Simulation summary

*Al(CH3)3 + *CuI → *Al(CH3)3I + *Cu on Al-terminated θ-phase CuAl2(001) | harmonic transition-state theory on optB88-vdW//rev-vdW-DF2 (remark: the same calculation in rev-vdW-DF2 missed its lab check on barriers; only an estimate, as no saddle converged; further bonds break past the saddle) | log10 of the forward rate constant in s⁻¹ (200 °C, per site at unit coverages) 4.4 | log10 of the forward rate constant in s⁻¹ (300 °C, per site at unit coverages) 5.7 | log10 of the forward rate constant in s⁻¹ (400 °C, per site at unit coverages) 6.5
CH3OH* dissociation to CH2OH* + H* at the (321) surface of molybdenum | harmonic transition-state theory on rev-vdW-DF2 (remark: this method missed its lab check on barriers) | log10 of the forward rate constant in s⁻¹ (200 °C) 6.7 | log10 of the forward rate constant in s⁻¹ (300 °C) 7.6 | log10 of the forward rate constant in s⁻¹ (400 °C) 8.3 | log10 of the backward rate constant in s⁻¹ (300 °C, per site at unit coverages) 1.4 | log10 of the reaction probability per collision from the gas (300 °C) -0.3
reaction Ru(C6H6)(tmm)* → Ru(tmm)* + C6H6* on Ru(0001), tmm: trimethylenemethane | harmonic transition-state theory on optB88-vdW//rev-vdW-DF2 (remark: the same calculation in rev-vdW-DF2 missed its lab check on barriers; the path may rise further; only an estimate, as no saddle converged) | log10 of the forward rate constant in s⁻¹ (200 °C) 0.2 | log10 of the forward rate constant in s⁻¹ (300 °C) 2.2 | log10 of the forward rate constant in s⁻¹ (400 °C) 3.6 | log10 of the backward rate constant in s⁻¹ (300 °C, per site at unit coverages) -21.1 | log10 of the reaction probability per collision from the gas (300 °C) -0.3
reaction Rh(cod)(Cp)* + O* → Rh(cyclo[CH2CH2CHCHCH2CHCHCH])(Cp)* + OH* on Rh(211), cod: 1,5-cyclooctadiene | harmonic transition-state theory on optB88-vdW//rev-vdW-DF2 (remark: the same calculation in rev-vdW-DF2 missed its lab check on barriers) | log10 of the forward rate constant in s⁻¹ (200 °C, per site at unit coverages) 0.3 | log10 of the forward rate constant in s⁻¹ (300 °C, per site at unit coverages) 2.6 | log10 of the forward rate constant in s⁻¹ (400 °C, per site at unit coverages) 4.1 | log10 of the backward rate constant in s⁻¹ (300 °C, per site at unit coverages) -9.1
the reaction IrCl(CO)3* + AlCl2* → Ir(CO)3* + AlCl3* on Al/Ir-terminated IrAl(110) | harmonic transition-state theory on RPBE//rev-vdW-DF2 (remark: only an estimate, as no saddle converged) | log10 of the forward rate constant in s⁻¹ (200 °C, per site at unit coverages) 13.0 | log10 of the forward rate constant in s⁻¹ (300 °C, per site at unit coverages) 13.1 | log10 of the forward rate constant in s⁻¹ (400 °C, per site at unit coverages) 13.1 | log10 of the backward rate constant in s⁻¹ (300 °C, per site at unit coverages) 6.0
the reaction Ir(EtCp)* + H* → Ir* + EtCpH* on Ir(111), EtCpH: 1-ethylcyclopentadiene | harmonic transition-state theory on rev-vdW-DF2 (remark: this method missed its lab check on barriers; the path may rise further; only an estimate, as no saddle converged) | log10 of the forward rate constant in s⁻¹ (200 °C, per site at unit coverages) -9.4 | log10 of the forward rate constant in s⁻¹ (300 °C, per site at unit coverages) -6.0 | log10 of the forward rate constant in s⁻¹ (400 °C, per site at unit coverages) -3.6 | log10 of the backward rate constant in s⁻¹ (300 °C, per site at unit coverages) 5.8
reaction Ti(N(CH3)2)3(Cp)* → Ti(N(CH3)2)2(Cp)* + N(CH3)2* on Si-terminated C49-TiSi2(021) (axes a < c < b) | harmonic transition-state theory on RPBE//rev-vdW-DF2 (remark: the reactant is unbound in this method, so this means little) | log10 of the forward rate constant in s⁻¹ (200 °C) -4.0 | log10 of the forward rate constant in s⁻¹ (300 °C) -1.5 | log10 of the forward rate constant in s⁻¹ (400 °C) 0.3
the reaction CH3C* + O* → CH2C* + OH* on Pt(111) | harmonic transition-state theory on optB88-vdW//rev-vdW-DF2 (remark: the same calculation in rev-vdW-DF2 missed its lab check on barriers) | log10 of the forward rate constant in s⁻¹ (200 °C, per site at unit coverages) -2.1 | log10 of the forward rate constant in s⁻¹ (300 °C, per site at unit coverages) 0.6 | log10 of the forward rate constant in s⁻¹ (400 °C, per site at unit coverages) 2.4 | log10 of the backward rate constant in s⁻¹ (300 °C, per site at unit coverages) 4.5
SiF2N(CH3)2* → SiFN(CH3)2* + F* on the Si-terminated (10-11) surface of hexagonal MoSi2 | harmonic transition-state theory on optB88-vdW//rev-vdW-DF2 (remark: the same calculation in rev-vdW-DF2 missed its lab check on barriers; the surface itself rearranges; the barrier may be too low, as DFT didn't follow the whole path) | log10 of the forward rate constant in s⁻¹ (200 °C) 4.8 | log10 of the forward rate constant in s⁻¹ (300 °C) 6.2 | log10 of the forward rate constant in s⁻¹ (400 °C) 7.2 | log10 of the backward rate constant in s⁻¹ (300 °C, per site at unit coverages) 7.3
reaction Ti(CH3CH(CH3)O)4* → Ti(CH3CH(CH3)O)3(CH3C(CH3)O)* + H* on N/Ti-terminated TiN(100) | harmonic transition-state theory on RPBE//rev-vdW-DF2 (remark: the barrier may be too low, as DFT didn't follow the whole path) | log10 of the forward rate constant in s⁻¹ (200 °C) -4.6 | log10 of the forward rate constant in s⁻¹ (300 °C) -1.6 | log10 of the forward rate constant in s⁻¹ (400 °C) 0.6 | log10 of the backward rate constant in s⁻¹ (300 °C, per site at unit coverages) 11.1 | log10 of the reaction probability per collision from the gas (300 °C) -22.2
elementary step TiBr4* + AlH3* → AlH3Br* + TiBr3* on the Al-terminated (110) surface of γ-TiAl | harmonic transition-state theory on RPBE//rev-vdW-DF2 (remark: a lower path, on which other bonds change too, may exist) | log10 of the forward rate constant in s⁻¹ (200 °C, per site at unit coverages) 3.1 | log10 of the forward rate constant in s⁻¹ (300 °C, per site at unit coverages) 4.8 | log10 of the forward rate constant in s⁻¹ (400 °C, per site at unit coverages) 6.1
the reaction CH3CH2CH2CH* → CH3CH2CH2C* + H* on Si-terminated TiSi(210) (axes b < c < a) | harmonic transition-state theory on RPBE//rev-vdW-DF2 | log10 of the forward rate constant in s⁻¹ (200 °C) 4.3 | log10 of the forward rate constant in s⁻¹ (300 °C) 5.9 | log10 of the forward rate constant in s⁻¹ (400 °C) 7.0 | log10 of the backward rate constant in s⁻¹ (300 °C, per site at unit coverages) 9.0